a single Ir adatom on the Cu(111) surface was studied in transition-state theory on PBEsol with r²SCAN+rVV10's prefactor (remark: the same calculation in r2SCAN+rVV10 missed its lab check on barriers; only a scale, as the barrier is under 3 kT), where its rate per path of hopping in the easiest direction (100 °C) equals 1e+11 s⁻¹, its rate per path of hopping in the easiest direction (250 °C) equals 2.3e+11 s⁻¹ and its rate per path of hopping in the easiest direction (400 °C) equals 3.6e+11 s⁻¹.